First-principles data

Q: What does r²SCAN+U give for infinite-layer SrFeO$_{2}$?
A: The field gradient Vzz (Sr) is -4.03 ×10²¹ V/m², the field gradient's asymmetry (Sr) is 0.00, the quadrupole coupling size (Sr) is 29.7 MHz, the highest NQR line (Sr) is 4.96 MHz, the field gradient Vzz (Fe) is 3.92 ×10²¹ V/m² and the field gradient's asymmetry (Fe) is 0.00.

Task: estimate the r²SCAN+U result for CeIn$_{3}$Br$_{6}$ [P2$_{1}$/c].
Answer: calculated least direct gap 2.12 eV

Q: What does r²SCAN give for Y$_{3}$Au$_{4}$Zn$_{4}$ [Immm]?
A: The states at Fermi level with spin-orbit coupling is 0.50 per eV per atom.

Q: What does r²SCAN give for ScNi2Zn10 [Cmcm]?
A: The states at the Fermi level per eV per atom of its element (Sc 3d) is 1.30, the states at the Fermi level per eV per atom of its element (Ni 3d) is 0.53 and the states at the Fermi level per eV per atom of its element (Zn 3d) is 0.010.